Compound & Space group & Case & Theory & Result \\
\hline
Mn1 Ni1 O7 P2 & C2 & - & HSE06 & net magnetic moment 0.0 μB/atom \\
Br3 In1 K1 & P$\bar{3}$ & (10$\bar{1}$0) face & r²SCAN+rVV10 & surface energy 0.2 J/m2 \\
O1 Sn1 Ti3 & Pm$\bar{3}$m & (310) face & r2SCAN & work function 3.6 eV \\
K3Au4 & Immm & - & r2SCAN & density 7.01 g/cm³; energy above competing phases 55 meV/atom; cohesive energy 2.61 eV/atom; states at Fermi level 0.17 per eV per atom \\
Bi2 O2 Se1 & I4/mmm & - & HSEsol & calculated band gap 1.1 eV \\
Au1 Rb3 Si4 & Pmmn & - & r2SCAN & density 3.67 g/cm³; energy above competing phases -38 meV/atom; cohesive energy 3.25 eV/atom \\
Te8 V5 & C2/m & (11$\bar{1}$) face & r2SCAN & surface energy 0.3 J/m2 \\
Gd6 O12 W1 & R$\bar{3}$ & (0001) face & r2SCAN & adsorption energy of NH3 on a metal or metalloid ion -0.73 eV \\
Cu3 I1 S1 & P2$_{1}$ & - & HSE06 & calculated least direct gap 1.90 eV \\
Ga1 O1 Sc3 & Pm$\bar{3}$m & (110) face & r²SCAN+rVV10 & surface energy 1.7 J/m2 \\
Y$_{2}$MgSe$_{4}$ spinel & - & - & HSE06 & calculated least direct gap 2.17 eV; calculated band gap with spin-orbit coupling 2.02 eV \\
Bi2 Pd2 Sr1 & P2$_{1}$/m & (103) face & r²SCAN+rVV10 & surface energy 0.8 J/m2 \\
Cd5TeS4 & I-4 & - & r²SCAN+rVV10 & density 5.09 g/cm³; energy above competing phases 16 meV/atom; cohesive energy 2.86 eV/atom \\
B1 Hf4 N3 & Pm$\bar{3}$m & - & r²SCAN+rVV10 & density 13.24 g/cm³; energy above competing phases -1 meV/atom; cohesive energy 7.67 eV/atom; states at Fermi level 0.26 per eV per atom \\
spinel Ni$_{2}$GeO$_{4}$ & - & - & r2SCAN & density 6.07 g/cm³; energy above competing phases -47 meV/atom; cohesive energy 5.01 eV/atom \\
chalcopyrite CuAlS$_{2}$ & I$\bar{4}$2d & (101) face & band alignment (HSE06, as a correction to r²SCAN+rVV10) & margin for making hydrogen at pH 7 by HSE06 0.90 eV; margin for making oxygen at pH 7 by HSE06 1.02 eV; limiting margin for splitting neutral water by HSE06 at the most stable face 0.90 eV \\